DFT-PBEsol run on Al diffusion along the Σ13 (320)[001] symmetric tilt grain boundary in fcc Cu (remark: the same calculation in r2SCAN missed its lab check) finished: activation energy for migration of the Al–vacancy pair on Cu sites along [001] = 0.76 eV, activation energy for migration of the Al–vacancy pair on Cu sites along [2-30] = 1.39 eV, E_m(Al_i) along [001], interstitial or interstitialcy = 1.02 eV, E_m(Al_i) along [2-30], interstitial or interstitialcy = 1.57 eV
PBEsol on r2SCAN geometries run on niobium trialuminide (space group No. 139), rhenium at the aluminum position, lowest-energy inequivalent site (remark: not checked against measurements) finished: dissolution energy of Re with elemental bulk Re and Al as reference states = 2.13 eV